Ni2PtFeMn2 (P4mm); r2SCAN meta-GGA; 589 nm reflectivity 53.46 %; 589 nm refractive index 2.804; extinction coefficient k at 589 nm 3.103; 193 nm refractive index 1.151; extinction coefficient k at 193 nm 1.769
strontium metatantalate (P4/mmm), (001)-plane biaxial strain: +2%, cell clamped out of plane; HSE06+BSE; 589 nm reflectivity 16.13 %; 589 nm refractive index 2.342
ordered Al0.875In0.125As (P-3m1), keeping the Al7InP8 lattice; GGA-PBEsol; 589 nm reflectivity 56.59 %; 589 nm refractive index 5.254; extinction coefficient k at 589 nm 3.049; 193 nm refractive index 0.959; extinction coefficient k at 193 nm 3.057
trirutile zinc tantalate; HSE06+BSE; 589 nm reflectivity 16.87 %; 589 nm refractive index 2.394
chromium monoarsenide (I4_1md); MS1; 589 nm reflectivity 47.76 %; 589 nm refractive index 3.517; extinction coefficient k at 589 nm 2.555; 193 nm refractive index 1.199; extinction coefficient k at 193 nm 2.228
Cu4La3Ge4 (I-43m); MS1; 589 nm reflectivity 60.28 %; 589 nm refractive index 2.998; extinction coefficient k at 589 nm 3.770; 193 nm refractive index 0.958; extinction coefficient k at 193 nm 2.091
ZrTaNb (P3m1), -3.6% biaxial strain in the (0001) plane; GGA-PBEsol; 589 nm reflectivity 61.49 %; extinction coefficient k at 589 nm 3.688; 193 nm refractive index 1.013; extinction coefficient k at 193 nm 2.922
VPt (Pm-3m), on the lattice of TiPt; r2SCAN+rVV10; 589 nm reflectivity 64.21 %; 589 nm refractive index 1.550; extinction coefficient k at 589 nm 3.290; 193 nm refractive index 1.415; extinction coefficient k at 193 nm 2.223
Sn4AlLi3La2 (P-4m2), keeping the La2Ag3AlSn4 lattice; GGA-PBEsol; 589 nm reflectivity 54.71 %; 589 nm refractive index 4.031; extinction coefficient k at 589 nm 3.208; 193 nm refractive index 0.718; extinction coefficient k at 193 nm 1.970
Nb3CrC2N2 (P3m1), on the lattice of Nb3MoC2N2; GGA-PBEsol; 589 nm reflectivity 49.06 %; 589 nm refractive index 3.668; extinction coefficient k at 589 nm 2.648; 193 nm refractive index 1.932; extinction coefficient k at 193 nm 2.283
Al3Mo2 (I4/mmm), at p = 6 GPa; GGA-PBEsol; 589 nm reflectivity 56.17 %; 589 nm refractive index 3.112; extinction coefficient k at 589 nm 3.390; 193 nm refractive index 2.024; extinction coefficient k at 193 nm 2.952
MgK2Cl2I2 (I4/mmm), at p = 1.5 GPa; G0W0+BSE; 589 nm reflectivity 9.256 %; 589 nm refractive index 1.875
YMg5 (P4/mmm); vdW-DF-cx; 589 nm reflectivity 74.24 %; 589 nm refractive index 2.218; extinction coefficient k at 589 nm 4.907; 193 nm refractive index 0.319; extinction coefficient k at 193 nm 1.416
BiNiPbF (P4/nmm), +1.5% strain along [001], no Poisson relaxation; GGA-PBEsol; 589 nm reflectivity 48.78 %; 589 nm refractive index 2.787; extinction coefficient k at 589 nm 2.724; 193 nm refractive index 0.963; extinction coefficient k at 193 nm 1.825
ordered Hg0.5Mg0.5S0.75Te0.25 (P4mm); r2SCAN meta-GGA; 589 nm reflectivity 28.82 %; 589 nm refractive index 2.866; extinction coefficient k at 589 nm 1.077; 193 nm refractive index 2.162; extinction coefficient k at 193 nm 1.619
ZrS5 (Cmcm); r2SCAN+D3(BJ) (remark: doubtful); 589 nm reflectivity 31.66 %; extinction coefficient k at 589 nm 1.337
In4Co6AgAu (P3m1); GGA-PBEsol; 589 nm reflectivity 54.04 %; 589 nm refractive index 2.364; extinction coefficient k at 589 nm 3.043; 193 nm refractive index 1.333; extinction coefficient k at 193 nm 2.164
ordered Sn0.5Si2.5C (Pmm2), +3.6% shear, axes [010] and [100]; r2SCAN meta-GGA; 589 nm reflectivity 57.55 %; 589 nm refractive index 3.585; extinction coefficient k at 589 nm 3.572; 193 nm refractive index 1.038; extinction coefficient k at 193 nm 2.616
Cu2CaSe4 (I4_1/a), at p = 1 GPa; r2SCAN meta-GGA; 589 nm reflectivity 53.34 %; 589 nm refractive index 1.725; extinction coefficient k at 589 nm 2.713; 193 nm refractive index 1.691; extinction coefficient k at 193 nm 1.521
In5RhHf (P4/mmm), at p = 0.5 GPa; GGA-PBEsol; 589 nm reflectivity 54.80 %; 589 nm refractive index 3.222; extinction coefficient k at 589 nm 3.269; 193 nm refractive index 0.830; extinction coefficient k at 193 nm 2.461
AgSc2AlO5 (P3m1); AK13; 589 nm reflectivity 16.75 %; 589 nm refractive index 2.319; extinction coefficient k at 589 nm 0.357; 193 nm refractive index 2.484; extinction coefficient k at 193 nm 0.827
Ti3CrC2N2 (P-6m2); GGA-PBEsol; 589 nm reflectivity 47.12 %; 589 nm refractive index 3.553; extinction coefficient k at 589 nm 2.479; 193 nm refractive index 1.992; extinction coefficient k at 193 nm 1.837
AgHf (P4/nmm); rSCAN; 589 nm reflectivity 55.76 %; 589 nm refractive index 3.802; extinction coefficient k at 589 nm 3.364; 193 nm refractive index 1.779; extinction coefficient k at 193 nm 1.784
OsLaRa2O6 (Fm-3m), (001)-plane biaxial strain: +3%, cell clamped out of plane; GGA-PBEsol; 589 nm reflectivity 21.02 %; 589 nm refractive index 2.692; extinction coefficient k at 589 nm 0.048; 193 nm refractive index 2.425; extinction coefficient k at 193 nm 1.607